DFT results

At the r2SCAN+rVV10 shifted to the HSE06 gap level, ordered Na₁.₅Li₀.₅PaTe₃ in C2/m shows a calculated blueshift of the absorption onset from the bandgap of 0.01 eV, a direct-transition absorption onset at α = 10 × 10⁴ cm⁻¹ of 3.48 eV, a direct optical absorption coefficient α at λ = 589 nm of 0.00 per μm and a photovoltaic efficiency limit of a 0.5 μm film from direct optical transitions of 11.0 %.
According to r2SCAN shifted to the HSE06 gap, Cu3InTiSe4 in P21/m has a calculated blueshift of the absorption onset from the bandgap of 0.38 eV, a direct-transition absorption onset at α = 10 × 10⁴ cm⁻¹ of 2.43 eV, a direct optical absorption coefficient α at λ = 589 nm of 0.00 per μm and a photovoltaic efficiency limit of a 0.5 μm film from direct optical transitions of 14.3 %.